At the r²SCAN on r²SCAN+rVV10 geometries level, the reaction Al-N + H2O → Al-OH + H-N of one molecule with one Al-N bond in vitreous Al3O3N (lowest found in a search over such bonds) (remark: barely checked against measurements; a learned potential made the glass; probably about 0.2 eV too low, to judge by coupled cluster on molecules; the search is unsure in glasses with a metal; the molecule may have easier ways to react) shows a relative TS energy ΔETS (w.r.t. the gas-phase reactant and guest-free glass) of 0.54 eV.
According to PBEsol, W_6 on clean AlN(10-10) (lowest form found, unreacted with the surface) (remark: the same calculation in r2SCAN+rVV10 missed its lab check; a larger cell may hold a lower, longer shape; the flat form isn't level) has an island binding energy per atom with respect to well-separated adatoms (> 0 if bound) of 2.66 eV, an energy to remove one atom from the cluster as an isolated adatom of 3.49 eV, an energy per atom relative to the bulk metal of 2.53 eV, an Eb/n relative to isolated gas-phase atoms (positive = bound) of 6.62 eV, a binding energy relative to separate adsorbed clusters of 4 and 2 atoms (positive if bound) of 4.02 eV and a binding energy relative to separate adsorbed clusters of 3 and 3 atoms (positive if bound) of 3.75 eV.
At the ωB97X-D3(BJ) level, gaseous Ir(allyl)(CO)3⁺ (doublet, cation of: (allyl)tricarbonyliridium) shows a Hirshfeld spin population per carbonyl ligand (minimum value) of 0.06 and a max. Hirshfeld spin population per carbonyl ligand of 0.10.
At the transition-state theory on HSE06-D3(BJ)//r²SCAN+rVV10 level, the reaction CH3* + H* → CH4(g) (recombinative desorption) at the two atoms of the upper terrace's last dimer (Si-CH3 and Ge-H) on otherwise H-saturated Si(001)(2×1) containing rebonded SB steps (4.73 nm² cell) (remark: r2SCAN+rVV10 missed its lab check on barriers) shows a decadic logarithm of the kinetic constant for passing over the barrier, k in s⁻¹, at 400 °C of -5.0, a decadic logarithm of the kinetic constant for passing over the barrier, k in s⁻¹, at 600 °C of -0.8, a decadic logarithm of the kinetic constant for passing over the barrier, k in s⁻¹, at 800 °C of 1.9 and a decadic logarithm of the kinetic constant for passing over the barrier, k in s⁻¹, at 1000 °C of 3.8.
According to PBEsol, interstitial nitrogen in an a-HfO2 stack contacted on both sides by TiN(001) electrodes (2.2 Å from the electrode's outer plane at interface 1, 8.6×10¹³ per cm²) (remark: one site in one model; the defect moves or rebonds away from this site) has a Bader electrons gained by the electrode from the defect of -1.19 and a net atomic charge of N from Bader analysis of -1.65 e.
According to r2SCAN, cubic AlNi (Pm-3m) (in uniaxial strain normal to (100), lateral lattice held) (remark: run without spin, though a magnetic state lies lower at the highest stress; past the first instability in r2SCAN) has an energy relative to the unstrained structure at 21% tensile strain of 238.0 meV/atom, an energy relative to the unstrained structure at 24% tensile strain of 295.6 meV/atom, an energy relative to the unstrained structure at 27% tensile strain of 356.5 meV/atom, an energy relative to the unstrained structure at 30% tensile strain of 420.4 meV/atom, an energy relative to the unstrained structure at 33% tensile strain of 486.5 meV/atom and an energy relative to the unstrained structure at 36% tensile strain of 554.8 meV/atom.
At the r²SCAN with semicore states level, an O atom (bonded to 2 In and 2 Zn at 1.96 to 2.32 Å) in low-density non-crystalline InGaZnO4 (mass density 4.75 g/cm³) (defect-free, quenched sample 3) (remark: such values missed their lab check; a learned potential made the glass) shows a ¹⁷O quadrupole coupling C_Q (eQV_zz/h) of 2.29 MHz.
According to PBEsol on HSE06 geometries, a Si dangling bond (backed by two C and one N) (charge -1; 0.4 Å into the 4H-SiC from the interface; nearest its centre are Si at 0.0 Å, N at 1.9 Å and C at 2.0 Å) in a stack of nitrided SiO2/4H-SiC(11-20) (remark: atoms' shifts narrowly missed their lab check; one small model of the interface) has an initial-state Si 2p binding-energy shift caused by the defect (mean over 2 atoms 3.2 Å from the defect's centre, the 2nd highest in value of 3 sorts there) of -0.58 eV, an initial-state Si 2p core-level shift (CLS) in binding energy due to the defect for a single atom at 3.2 Å from its centre (highest in value of 3 inequivalent sites there) of -0.54 eV, a defect-induced initial-state N 1s CLS of a single atom at 3.2 Å from the centre of the defect of -0.58 eV, an average initial-state Si 2p BE shift due to the defect for 2 atoms 3.3 Å from its center of -0.62 eV, a defect-induced initial-state O 1s CLS of a single atom at 3.5 Å from the centre of the defect of -0.49 eV and a defect-induced initial-state O 1s CLS of a single atom at 3.6 Å from the centre of the defect of -0.49 eV.
At the ωB97X-D3(BJ) level, the gas-phase reaction SiCl3(CH2CH2CH3) + HOSiH2OSiH2OH → SiCl2(CH2CH2CH3)(OSiH2OSiH2OH) + HCl (second reactant: a molecular model of a pair of neighbouring silanols; surface modeled: silica) shows an entropy of activation at 298 K with respect to the free reactants (singlet channel, 1 bar standard state) of -206.7 J/(mol K) and a ΔZPVE from the separated reactants to the singlet TS of 4.2 kJ mol⁻¹.
At the r²SCAN on HSE06 geometries level, Mn at a substitutional site in Si-I (charge 0, spin 3/2, about C3v symmetry, nucleus: Si with 3 Si at 2.33 to 2.36 Å and 1 Mn at 2.48 Å, 2.48 Å from the atom with the most spin, mean of 3 alike) (remark: may be spin-contaminated; the isotropic part lacks core polarization) shows an isotropic hyperfine constant a(²⁹Si) of 43.4 MHz and an axial component b of the ²⁹Si hyperfine tensor (A∥ = a + 2b) of 7.36 MHz.
According to r2SCAN, a Ce-on-Zr substitution in polar orthorhombic O2Zr has a nearest-neighbour Ce–O distance, charge state +2 of 2.11 Å, a distance of the Ce atom from the lattice site, charge +2 of 0.16 Å, a nearest-neighbour Ce–O distance, charge state -1 of 2.21 Å and a distance of the Ce atom from the lattice site, charge -1 of 0.11 Å.
At the transition-state theory on optB88-vdW//r²SCAN+rVV10 level, the reaction N-H* + Ru(tmm)(CO)3 → N-Ru(CO)3(tmm·H)* (Ru(tmm)(CO)3 = tricarbonyl(trimethylenemethane)ruthenium) at a full inhibitor layer of pivalic acid (bound by tBuCOOH + NH2* → C5H9O2* + NH3; 3.4 per nm²), less one molecule per cell, on amorphous Si3N4 with 4.3×10¹⁴ cm⁻² NH2 and 4.3×10¹⁴ cm⁻² NH (1.16 nm² cell, gas at 10 Pa) (remark: not checked against measurements; from a constrained structure, not a true saddle; its edge-sharing tetrahedra may be unusually reactive; one patch of a glass that a learned potential made; the slab has a lower form; with estimated vibrations) shows a common logarithm of the forward reaction rate coefficient (per second, from the adsorbed state) at 250 °C of -8.6.
According to ωB97M-V//ωB97X-D3(BJ), gaseous Mo(SiH3O)2Br2 has a spin multiplicity M of the ground electronic state of 3.
According to r²SCAN+rVV10, rock salt GaN with Sc on 25% of the cation sites (stress-free, one quasi-random Ga36Sc12N48 cell) (remark: this method missed its lab check) has a total energy difference with respect to the wurtzite phase of 472.4 meV per formula unit.
According to optB88-vdW//rev-vdW-DF2, (CH3)3CNH adsorbed on Mo(110) (remark: the same calculation in rev-vdW-DF2 missed its lab check) has a formation energy relative to CH4(g), NH3(g) and H2(g) of 1.04 eV.
According to HISS, a W-on-Hf substitution in monoclinic HfO4Zr (Pc) (net spin 1 μB at charge +1 and 2 μB at charge 0) (remark: the host also self-traps holes; such barriers missed their lab check, and real ones can be far lower) has a non-radiative hole-capture barrier by Marcus theory, starting from charge state 0 of 1.97 eV.